DFT results

With B2GP-PLYP-D3(BJ)//ωB97X-D3(BJ), we obtain for the reaction WF3(g) → WF2(g) + F(g) (remark: not checked against measurements; a ground state's spin is unsure) a bond dissociation energy (BDE) at 0 K of 5.22 eV.
Calculations on the reaction CH3CHF2(g) → CHF2(g) + CH3(g) (parent molecule: 1,1-difluoroethane) with r²SCAN-D4//ωB97X-D3(BJ) (remark: not checked against measurements) yield a bond dissociation energy (BDE) at 0 K of 3.76 eV.
Calculations on the gas-phase dissociation Nb(NtBu)H3 → NbH3 + NtBu with B2GP-PLYP-D3(BJ)//ωB97X-D3(BJ) (remark: not checked against measurements; a structure keeps a stray imaginary mode) yield a bond dissociation energy (BDE) at 0 K of 6.40 eV.
With ωB97M-V//ωB97X-D3(BJ), we obtain for the gas-phase dissociation Mo(NtBu)2Br2 → Mo(NtBu)Br2 + NtBu (remark: not checked against measurements; the double hybrid and the other functionals disagree) a bond dissociation energy (BDE) at 0 K of 4.19 eV.
With PBE0-D3(BJ)//ωB97X-D3(BJ), we obtain for the gas-phase dissociation SbHCl → SbCl + H (remark: not checked against measurements) a bond dissociation energy (BDE) at 0 K of 2.45 eV.
Calculations on the reaction TaCl5(C2H4)(g) → TaCl4(C2H4)(g) + Cl(g) with ωB97M-V//ωB97X-D3(BJ) (remark: not checked against measurements) yield a bond dissociation energy (BDE) at 0 K of 3.39 eV.
Calculations on the reaction Ru(PF3)3(g) → Ru(PF3)2(g) + PF3(g) with ωB97M-V//ωB97X-D3(BJ) (remark: not checked against measurements; a ground state's spin is unsure) yield a bond dissociation energy (BDE) at 0 K of 1.54 eV.
Calculations on the gas-phase dissociation Nb(NEt2) → Nb + NEt2 with B2GP-PLYP-D3(BJ)//ωB97X-D3(BJ) (remark: not checked against measurements) yield a bond dissociation energy (BDE) at 0 K of 3.56 eV.
Calculations on the gas-phase diatomic CoS dissociating to Co + S with ωB97M-V//ωB97X-D3(BJ) (remark: not checked against measurements) yield a bond dissociation energy (BDE) at 0 K of 3.64 eV.
Calculations on the gas-phase dissociation NiCl2(NH3) → NiCl(NH3) + Cl with ωB97M-V//ωB97X-D3(BJ) (remark: not checked against measurements) yield a bond dissociation energy (BDE) at 0 K of 3.23 eV.
Calculations on the gas-phase bond fission H2O2 → 2 OH (parent molecule: hydrogen peroxide) with B2GP-PLYP-D3(BJ)//ωB97X-D3(BJ) (remark: not checked against measurements) yield a bond dissociation energy (BDE) at 0 K of 1.91 eV.
Calculations on the reaction Al(GeH3)Cl2(g) → Al(GeH3)Cl(g) + Cl(g) with ωB97M-V//ωB97X-D3(BJ) (remark: not checked against measurements) yield a bond dissociation energy (BDE) at 0 K of 5.02 eV.